First-principles data

When a nanosheet of InRhBr₆ [C2, No. 5] (2 monolayers) is calculated with rev-vdW-DF2, the ionization potential (IP) is 6.58 eV.
We ran DFT-PBEsol on the (11-20) surface of Pb5Se2Te3 [R-3m] (6.7 Å film) and found that its ionization potential (IP) is 4.45 eV.
When the (010) surface of Rb5H3Cl2 [C2/m] (4.3 Å film) is calculated with vdW-DF-cx (remark: doubtful: the cells may differ in a second way, such as a distortion that only some of them made, so their differences needn't come from the stated change), the ionization potential (IP) is 3.45 eV.
When the Mg₂Zn₃S₅(100) surface [I4̄m2, No. 119] (d_slab = 5.8 Å) is calculated with HISS, the ionization potential (IP) is 6.90 eV.
We ran MS-B86bl on the FeIn₂Se₄(101) surface [I4̄2m, No. 121] (d_slab = 15.4 Å) and found that its ionization potential (IP) is 5.20 eV.
We ran MS-PBEl on the chalcopyrite InGaSb₂(110) surface (d_slab = 13.4 Å) and found that its ionization potential (IP) is 4.48 eV.
When the Fr₂Pd₃Te₄(110) surface [Fmmm, No. 69] (d_slab = 6.0 Å) is calculated with DFT-r2SCAN, the ionization potential (IP) is 3.29 eV.
We ran DFT-PBEsol on the (100) surface of Cd5STe4 [I-4m2] (9.0 Å film) and found that its ionization potential (IP) is 5.29 eV.